Simulation summary

HSEsol predicts that AlBaCu2 (R-3m, No. 166) (remark: without LO-TO splitting) has a highest phonon wavenumber at q = 0 (without LO–TO splitting) of 310 cm-1.
DFT (PBEsol) gives Al2MoRu3 (Cmmm, No. 65) (remark: without LO-TO splitting) a highest phonon wavenumber at q = 0 (without LO–TO splitting) of 343 cm-1.
HSE06 hybrid DFT predicts that Ga2InLaPd (I-4m2, No. 119) (remark: without LO-TO splitting) has a highest phonon wavenumber at q = 0 (without LO–TO splitting) of 229 cm-1.
DFT (PBEsol) gives Au2Cs3I (Immm, No. 71) (remark: without LO-TO splitting) a highest phonon wavenumber at q = 0 (without LO–TO splitting) of 85 cm-1.
r2SCAN meta-GGA gives AgAlCdS3 (Cm, No. 8) (remark: without LO-TO splitting) a highest phonon wavenumber at q = 0 (without LO–TO splitting) of 476 cm-1.
r2SCAN meta-GGA gives BaWS4 (I41/a) (remark: without LO-TO splitting) a highest phonon wavenumber at q = 0 (without LO–TO splitting) of 487 cm-1.
rVV10 predicts that P2Se (P21/m, No. 11) (under biaxial strain of +1.5% in the (001) plane) (remark: without LO-TO splitting) has a highest phonon wavenumber at q = 0 (without LO–TO splitting) of 433 cm-1.
PET-MAD-S 1.6+D3(BJ) (machine-learned potential) predicts that CdMgO4Zn2 (I-42m, No. 121) (remark: without LO-TO splitting) has a highest phonon wavenumber at q = 0 (without LO–TO splitting) of 562 cm-1.
MACE-MPA-0 (machine-learned potential) predicts that CGeSi10 (P3m1, No. 156) (+1.5% (11-20) biaxial strain, out-of-plane dimension fixed) (remark: without LO-TO splitting) has a highest phonon wavenumber at q = 0 (without LO–TO splitting) of 617 cm-1.
HSE06 hybrid DFT predicts that Pt2Mo-type MoNi2 (remark: without LO-TO splitting) has a highest phonon wavenumber at q = 0 (without LO–TO splitting) of 265 cm-1.
r2SCAN meta-GGA predicts that InSbO4 (I-4) (remark: doubtful: it relaxed to a cell whose proportions differ from the given one's by over 8%; without LO-TO splitting) has a highest phonon wavenumber at q = 0 (without LO–TO splitting) of 827 cm-1.
r2SCAN+D3(BJ) gives SrZrP2O8 (C2/m) (remark: without LO-TO splitting) a highest phonon wavenumber at q = 0 (without LO–TO splitting) of 1209 cm-1.
r2SCAN meta-GGA predicts that Cd3Hg2S4Te (Imm2, No. 44) (pressure: 1 GPa) (remark: without LO-TO splitting) has a highest phonon wavenumber at q = 0 (without LO–TO splitting) of 274 cm-1.
r2SCAN meta-GGA gives Pt3W (Pm-3m, No. 221) (remark: without LO-TO splitting) a highest phonon wavenumber at q = 0 (without LO–TO splitting) of 158 cm-1.
HSE06 hybrid DFT predicts that Al2Ga2In3Sb7 (I-4m2, No. 119) (remark: without LO-TO splitting) has a highest phonon wavenumber at q = 0 (without LO–TO splitting) of 327 cm-1.
r2SCAN meta-GGA predicts that CuPtSrZn (R3m, No. 160) (remark: without LO-TO splitting) has a highest phonon wavenumber at q = 0 (without LO–TO splitting) of 221 cm-1.
GFN1-xTB (tight binding) gives SnCSi6 (P-42m) (remark: without LO-TO splitting) a highest phonon wavenumber at q = 0 (without LO–TO splitting) of 474 cm-1.
r2SCAN meta-GGA predicts that Gd3Te2Se (P-3m1) (remark: not the ground state; without LO-TO splitting) has a highest phonon wavenumber at q = 0 (without LO–TO splitting) of 180 cm-1.
DFT-LDA gives MgTe (magnesium telluride) (R-3m, No. 166) (under biaxial strain of +1% in the (0001) plane) (remark: without LO-TO splitting) a highest phonon wavenumber at q = 0 (without LO–TO splitting) of 260 cm-1.
PET-OMat-S (machine-learned potential) gives Sr3Ag2Sn2P4 (P-3m1) (on the lattice of Sr3Ag2Zn2P4) (remark: without LO-TO splitting) a highest phonon wavenumber at q = 0 (without LO–TO splitting) of 292 cm-1.
DFT (PBEsol) gives V2AgPd5 (I4/mmm) (remark: not the ground state; without LO-TO splitting) a highest phonon wavenumber at q = 0 (without LO–TO splitting) of 249 cm-1.
DFT (PBEsol) gives Ba3Lu2S6 (I4/mmm, No. 139) (remark: without LO-TO splitting) a highest phonon wavenumber at q = 0 (without LO–TO splitting) of 360 cm-1.
r2SCAN meta-GGA gives AuCdNiSr (R3m, No. 160) (remark: without LO-TO splitting) a highest phonon wavenumber at q = 0 (without LO–TO splitting) of 190 cm-1.
r2SCAN meta-GGA predicts that Co2Si3W (P-4m2, No. 115) (remark: without LO-TO splitting) has a highest phonon wavenumber at q = 0 (without LO–TO splitting) of 413 cm-1.
HSE06 hybrid DFT predicts that AuHfSc2 (P4/mmm, No. 123) (in the unit cell of Sc2HfCu) (remark: without LO-TO splitting) has a highest phonon wavenumber at q = 0 (without LO–TO splitting) of 233 cm-1.
DFT (PBEsol) gives HgIn2PbBr4 (C2/m) (remark: without LO-TO splitting) a highest phonon wavenumber at q = 0 (without LO–TO splitting) of 130 cm-1.
DFT (PBEsol) predicts that CsBrCl2 (R-3m) (remark: without LO-TO splitting) has a highest phonon wavenumber at q = 0 (without LO–TO splitting) of 273 cm-1.
r2SCAN meta-GGA predicts that TiZnZr (I4mm, No. 107) (remark: without LO-TO splitting) has a highest phonon wavenumber at q = 0 (without LO–TO splitting) of 247 cm-1.
r2SCAN meta-GGA predicts that CaGeHfO5 (C2/c, No. 15) (under biaxial strain of +2% in the (001) plane) (remark: without LO-TO splitting) has a highest phonon wavenumber at q = 0 (without LO–TO splitting) of 859 cm-1.
r2SCAN meta-GGA predicts that Al3As2CuSe2 (P-4m2, No. 115) (remark: without LO-TO splitting) has a highest phonon wavenumber at q = 0 (without LO–TO splitting) of 404 cm-1.
HISS predicts that Ca2Au (Cmce) (+1% uniaxial strain along [100], other dimensions held) (remark: without LO-TO splitting) has a highest phonon wavenumber at q = 0 (without LO–TO splitting) of 173 cm-1.
HSE06 hybrid DFT predicts that AgRuZn2 (Fm-3m, No. 225) (remark: without LO-TO splitting) has a highest phonon wavenumber at q = 0 (without LO–TO splitting) of 198 cm-1.